DFT results

PdMn$_{2}$Ti$_{3}$ in P4/mmm, tetragonal was studied in DFT-PBEsol, where its ΔE$_{f}$ equals -0.46 eV per atom.

ZnAgAsO$_{4}$ in I$\bar{4}$, tetragonal was studied in SevenNet-0 (machine-learned potential) (remark: without LO-TO splitting), where its highest optical phonon frequency at Γ equals 770 cm-1.

Sn6H16O4P2 in P-1 was studied in DFT (LDA), where its hole effective mass (harmonic mean over directions) equals 1.409 m₀.

mercurous iodide (HgI) in F$\bar{4}$3m, cubic (at p = 0.5 GPa) was studied in HSE06+D3(BJ), where its DOS within ~0.2 eV of E$_{F}$ equals 0.641 states/eV per atom and its average v$_{F}$ equals 4.755 10⁵ m/s.

Within DFT-r2SCAN, Bi$_{2}$Si$_{3}$O$_{9}$ in P6$_{3}$/m, hexagonal (at p = 4 GPa) is found to have a cell volume per atom of 13.0 Å3/atom.

Within DFT-HSE06, Cu$_{3}$CoPd$_{4}$O$_{8}$ in R$\bar{3}$m, rhombohedral is found to have a maximum site-projected spin moment of 0.956 μB.

Within DFT-r2SCAN, Ge$_{7}$Si in P$\bar{4}$m2, tetragonal (ε_[100] = -1%, uniaxial) is found to have a min. optical phonon freq. at Γ (imag. as negative) of 75.61 cm-1.

Within DFT-PBEsol, AlCd$_{2}$LiSe$_{4}$ in I$\bar{4}$, tetragonal is found to have a min. optical phonon freq. at Γ (imag. as negative) of 48.81 cm-1, an average high-frequency dielectric constant of 6.187 and a long-wavelength index of refraction (isotropic average) of 2.487.

SrIr3Zn2 in P6/mmm was studied in DFT-PBEsol, where its ΔE$_{f}$ equals -0.20 eV per atom.

B$_{2}$Al$_{5}$As$_{4}$Sb$_{3}$ in R3m, rhombohedral was studied in PET-OMat-S (machine-learned potential) (remark: without LO-TO splitting), where its highest optical phonon frequency at Γ equals 538 cm-1.

Ta6CrMo5 in Immm (+3% biaxial strain in the (010) plane) was studied in DFT-r2SCAN, where its lattice constant a equals 4.653 Å, its lattice parameter b equals 6.245 Å, its c-axis lattice parameter equals 13.98 Å, its calculated density equals 13.22 g cm⁻³, its ⟨d$_{NN}$⟩ equals 2.786 Å and its shortest Cr–X distance (X in the first shell) equals 2.779 Å.

Within PET-MAD-S 1.6 (machine-learned potential), Rh$_{3}$IrCaSr in R3m, rhombohedral is found to have a min. optical phonon freq. at Γ (imag. as negative) of 65.16 cm-1.